When Ag6Al5 (P-1) is calculated with DFT (r2SCAN), the E<sub>form</sub> is 0.00 eV atom⁻¹.

We ran r2SCAN+rVV10 on SrCa<sub>8</sub>As<sub>6</sub> (R-3, #148) and found that its E<sub>form</sub> is -1.37 eV atom⁻¹.

When C<sub>7</sub>H<sub>4</sub>AsF<sub>7</sub>N<sub>4</sub>S<sub>3</sub> (P-1, #2) is calculated with r2SCAN+rVV10, the E<sub>form</sub> is -0.60 eV atom⁻¹.

We ran DFT (r2SCAN) on Ca2HfIr4Ge3 (P-4m2) and found that its E<sub>form</sub> is -0.78 eV atom⁻¹.

When Tl5USe5 (C2/m, no. 12) is calculated with r2SCAN+rVV10, the E<sub>form</sub> is -0.70 eV atom⁻¹.

We ran r2SCAN+rVV10 on Sc<sub>12</sub>Ir<sub>3</sub>Br<sub>16</sub> (P-1, #2) and found that its E<sub>form</sub> is -1.64 eV atom⁻¹.

When Ba<sub>2</sub>LaGaSe<sub>5</sub> (Cmc2<sub>1</sub>, #36) is calculated with r2SCAN+rVV10, the E<sub>form</sub> is -1.94 eV atom⁻¹.

When Tl<sub>2</sub>CdSnCl<sub>6</sub> (R-3, #148) is calculated with r2SCAN+rVV10, the E<sub>form</sub> is -1.26 eV atom⁻¹.

We ran DFT (r2SCAN) on HgHfGeO<sub>5</sub> (C2/c, #15) and found that its E<sub>form</sub> is -2.17 eV atom⁻¹.

We ran DFT (r2SCAN) on SrAgIn<sub>11</sub> (C2/m, #12) and found that its E<sub>form</sub> is -0.12 eV atom⁻¹.

When RhPd<sub>2</sub>Bi (P4/mmm, #123) is calculated with DFT (r2SCAN), the E<sub>form</sub> is -0.13 eV atom⁻¹.

When Ni<sub>2</sub>PtSb (P4/mmm, #123) is calculated with DFT (r2SCAN), the E<sub>form</sub> is -0.14 eV atom⁻¹.

We ran DFT (r2SCAN) on Y<sub>3</sub>Ir<sub>2</sub>Si<sub>3</sub> (Cmcm, #63) and found that its E<sub>form</sub> is -1.07 eV atom⁻¹.

When InBi5 (Cmmm) is calculated with r2SCAN+rVV10, the E<sub>form</sub> is 0.15 eV atom⁻¹.

We ran r2SCAN+rVV10 on NaLiHgSe2 (C2/m, no. 12) and found that its E<sub>form</sub> is -0.89 eV atom⁻¹.

We ran DFT (r2SCAN) on CaPd6In6 (Immm) and found that its E<sub>form</sub> is -0.59 eV atom⁻¹.

When Li<sub>6</sub>Mn<sub>2</sub>O<sub>5</sub>F<sub>2</sub> (P1, #1) is calculated with r2SCAN+U, the E<sub>form</sub> is -2.33 eV atom⁻¹.

When LuPu2O4 (Fd-3m) is calculated with DFT (r2SCAN), the E<sub>form</sub> is -3.22 eV atom⁻¹.

We ran DFT (r2SCAN) on Pd<sub>6</sub>ZnBi (P4/mmm, #123) and found that its E<sub>form</sub> is -0.29 eV atom⁻¹.

We ran DFT (r2SCAN) on BaBe<sub>2</sub>As<sub>2</sub> (I4/mmm, #139) and found that its E<sub>form</sub> is -0.78 eV atom⁻¹.

When Hg2P3Cl (C2/c) is calculated with DFT (r2SCAN), the E<sub>form</sub> is -0.29 eV atom⁻¹.

We ran r2SCAN+U on Rb<sub>3</sub>Cd<sub>2</sub>NiF<sub>9</sub> (P-3m1, #164) and found that its E<sub>form</sub> is -2.70 eV atom⁻¹.

We ran r2SCAN+rVV10 on OsCl<sub>3</sub>F (Pmma, #51) and found that its E<sub>form</sub> is -0.98 eV atom⁻¹.

When La<sub>3</sub>AsTe<sub>2</sub> (Immm, #71) is calculated with r2SCAN+rVV10, the E<sub>form</sub> is -1.87 eV atom⁻¹.